Formula; Space group; Theory; Computed maximum gap around the Fermi energy [eV]; Computed E_gap (HOMO-LUMO) [eV]
B5NP4; Cm; GFN1-xTB (tight binding); 1.836; 1.836